Computed values

r²SCAN+U run on K3Mn2O8 in R-3m finished: electric field gradient (EFG) Vzz at manganese nuclei = 5.35 ×10²¹ V/m², Mn-site field-gradient asymmetry parameter = 0.11, Mn NQCC (absolute value) = 42.7 MHz, highest ν_NQR(Mn) = 12.8 MHz
DFT (r2SCAN) run on Ga₃Pt₄PdSr₂ in P-4m2, #115 finished: electric field gradient (EFG) Vzz at strontium nuclei = 3.32 ×10²¹ V/m², Sr-site field-gradient asymmetry parameter = 0.02, Sr NQCC (absolute value) = 24.5 MHz, highest ν_NQR(Sr) = 4.09 MHz, electric field gradient (EFG) Vzz at palladium nuclei = -0.97 ×10²¹ V/m², Pd-site field-gradient asymmetry parameter = 0.00
DFT (r2SCAN) run on Ag₂NbHfGe₄ in P4mm, #99 finished: electric field gradient (EFG) Vzz at hafnium nuclei = 6.42 ×10²¹ V/m², Hf-site field-gradient asymmetry parameter = 0.00, Hf NQCC (absolute value) = 523 MHz, highest ν_NQR(Hf) = 112 MHz, electric field gradient (EFG) Vzz at niobium nuclei = -2.14 ×10²¹ V/m², Nb-site field-gradient asymmetry parameter = 0.00
DFT (r2SCAN) run on MnV₃Hf₂ in R-3m, #166 finished: electric field gradient (EFG) Vzz at hafnium nuclei = 0.23 ×10²¹ V/m², Hf-site field-gradient asymmetry parameter = 0.00, Hf NQCC (absolute value) = 18.8 MHz, highest ν_NQR(Hf) = 4.04 MHz, electric field gradient (EFG) Vzz at vanadium nuclei = -0.88 ×10²¹ V/m², V-site field-gradient asymmetry parameter = 0.35